Simulation summary

Compound, System, Theory, Remark, "Gibbs energy of the eighth transition state relative to the separated reactants (Si-N breaks, 25 °C) [kJ/mol]", Gibbs energy of the product complex relative to the separated reactants (25 °C) [kJ/mol]
rupture of the Si–N bond of Si(NH2)2F-NHSiH3 (a molecular model of silicon nitride) by a water molecule aided by the H2PO4⁻ anion under aqueous conditions, "3 extra explicit H2O, [etchant] = 1 M, associative pathway", ωB97M-V/SMD//B3LYP-D4, this method missed its lab check, -24.7, -66.2